compound & case & functional & remark & (0/-1) charge transition level above the a-Si$_3$N$_4$ VBM [eV] & (0/-1) charge transition level below the CBM of amorphous Si$_3$N$_4$ [eV] & (0/-1) charge transition level above the a-SiO$_2$ VBM [eV] & (0/-1) charge transition level below the CBM of amorphous SiO$_2$ [eV] & (-1/-2) charge transition level above the a-Si$_3$N$_4$ VBM [eV] & (-1/-2) charge transition level below the CBM of amorphous Si$_3$N$_4$ [eV] \\
\hline
O vacancy near the interface of SiO2 on Si3N4 (model 2) & distance to interface 1 = 1.3 Å, in a-SiO$_2$, Si coordination number 2 & hybrid DFT (HSE06) & one site in one model; includes a wider rearrangement of the stack; this method missed its lab check & 3.30 & 1.14 & 6.04 & 1.44 & 3.78 & 0.66 \\